Crystal; Space group; Theory; Remark; Formation energy per atom [eV atom⁻¹]
tetragonal BaCdBiF; P4/nmm; MS2; doubtful: it includes the strain energy of another functional's geometry; -1.73
monoclinic W2ReS5Te; Cm; HSE06+D3(BJ); -; -0.69
rhombohedral Mg6ZnS2Se5; R3m; PET-OMAD-S (machine-learned potential); -; -1.18
monoclinic CdNb2O6; C2/m; HSE06; -; -2.45
cubic BaMgZn2; Fm-3m; MACE-MPA-0 (machine-learned potential); -; -0.08
PbZn3Se2Te2; R3m; PBEsol; -; -0.39
trigonal Ti6CN5; P-3m1; mBEEF; -; -1.69
tetragonal Cu5AuIn2; I4/mmm; optB88-vdW; -; 0.03